Computed values

Q: What does HSE give for beta-TiLi2O3 (0 0 1) (space group C2/c) (top layer a half-occupied layer of Li, then 3 O, from the bulk band edges)?
A: The electron affinity χ is 0.25 eV.

Q: What does r2SCAN+rVV10 with HSE06 band edges give for a Te-site vacancy in Zn2TeSe (space group R3m) (growth conditions most conducive to defect formation)?
A: The formation energy (charge +2, Fermi level at VBM) is 0.93 eV, the formation energy (charge 0, Fermi level at VBM) is 2.02 eV, the formation energy (charge -1, Fermi level at VBM) is 3.71 eV and the formation energy (charge -2, Fermi level at VBM) is 5.00 eV.